DFT results

formula  symmetry  case  functional  result  experiment
HfZrAs2I2  -  ultrathin sheet  DFT (LDA)  lowest optical phonon frequency at Γ (imaginary shown as negative) 41.20 cm^-1  -
tetragonal SrLaGaO4  I4mm  using the SrLaAlO4 cell parameters  DFT (PBEsol)  lowest optical phonon frequency at Γ (imaginary shown as negative) 115.2 cm^-1  -
trigonal LaYO3  P3m1  +0.75% strain applied along the [0001] axis  DFT (PBEsol)  lowest optical phonon frequency at Γ (imaginary shown as negative) 118.2 cm^-1  -
tetragonal PbTiO3  -  +2% equibiaxial strain in (001), other strain components zero  DFT (PBEsol)  lowest optical phonon frequency at Γ (imaginary shown as negative) 79.65 cm^-1; average electronic part of the relative permittivity 7.008; mean long-wavelength refractive index 2.647; Δn (ne − no) -0.103  unstrained PbTiO3 (P4mm): electronic permittivity 6.25, refractive index 2.6977 (at 589 nm)
tetragonal ZrHfO4  P-4m2  +2% equibiaxial strain in (001)  DFT (PBE)  lowest optical phonon frequency at Γ (imaginary shown as negative) -54.84 cm^-1  -
trigonal ScIn2N3  P3m1  -  PET-OMAD-S (machine-learned potential)  lowest optical phonon frequency at Γ (imaginary shown as negative) 68.82 cm^-1  -
B20 CoSi  P213  +1.2% biaxial strain in the (001) plane  DFT (PBEsol)  lowest optical phonon frequency at Γ (imaginary shown as negative) 191.9 cm^-1  -
antifluorite Li2Te  Fm-3m  +2.25% uniaxial strain along [001]  PBEsol+D3(BJ)  lowest optical phonon frequency at Γ (imaginary shown as negative) 284.8 cm^-1  -
SnGeSi2O8  I-4m2  -  DFT (PBEsol)  lowest optical phonon frequency at Γ (imaginary shown as negative) -64.92 cm^-1; average electronic part of the relative permittivity 4.169; mean long-wavelength refractive index 2.042  -
tetragonal In2AlP2Sb  I-4m2  -0.75% equibiaxial strain in (001)  DFT (PBE)  lowest optical phonon frequency at Γ (imaginary shown as negative) 42.07 cm^-1  -
trigonal Al3P2As  P3m1  -0.75% strain applied along the [0001] axis  DFT (PBEsol)  lowest optical phonon frequency at Γ (imaginary shown as negative) 73.54 cm^-1  -
In3AlGa2S3Se3  Cm  -  PET-MAD-S 1.6+D3(BJ) (machine-learned potential)  lowest optical phonon frequency at Γ (imaginary shown as negative) 54.78 cm^-1  -
rhombohedral Ru4GeSn3  R3  -  SevenNet-l3i5 (machine-learned potential)  lowest optical phonon frequency at Γ (imaginary shown as negative) 79.98 cm^-1  -
trigonal Re4S3Te5  P3m1  -  rVV10  lowest optical phonon frequency at Γ (imaginary shown as negative) 10.73 cm^-1  -
ScGa3C3  P-6m2  on the lattice of ScIn3C3  DFT (PBEsol)  lowest optical phonon frequency at Γ (imaginary shown as negative) 43.12 cm^-1  -
trigonal ScCu2GaO4  P-3m1  -  DFT (PBE)  lowest optical phonon frequency at Γ (imaginary shown as negative) 52.38 cm^-1  -
wurtzite AlN  P6_3mc  -  DFT (LDA)  lowest optical phonon frequency at Γ (imaginary shown as negative) 238.2 cm^-1; average electronic part of the relative permittivity 4.495; mean long-wavelength refractive index 2.120; Δn (ne − no) 0.051  electronic permittivity 4.6, refractive index 2.11 (at 1550 nm, 300 K)
orthorhombic BAlNSb  Pmm2  -  PET-MAD-S 1.6 (machine-learned potential)  lowest optical phonon frequency at Γ (imaginary shown as negative) 120.5 cm^-1  -
vacancy-ordered double perovskite Rb2MoCl6  -  -  DFT (PBE)  lowest optical phonon frequency at Γ (imaginary shown as negative) 30.71 cm^-1  -
TaTe2  -  ultrathin sheet  SCAN  lowest optical phonon frequency at Γ (imaginary shown as negative) 109.5 cm^-1  -
hexagonal HgS  P6_3mc  -  DFT (PBE)  lowest optical phonon frequency at Γ (imaginary shown as negative) 18.02 cm^-1  -
orthorhombic InSn  Cmme  -  DFT (PBE)  lowest optical phonon frequency at Γ (imaginary shown as negative) 16.37 cm^-1  -
tetragonal PtS  -  +1.5% equibiaxial strain in (100)  PET-OMAD-S (machine-learned potential)  lowest optical phonon frequency at Γ (imaginary shown as negative) 98.87 cm^-1  -
WC-type TaC  P-6m2  -  DFT (PBEsol)  lowest optical phonon frequency at Γ (imaginary shown as negative) 507.6 cm^-1  -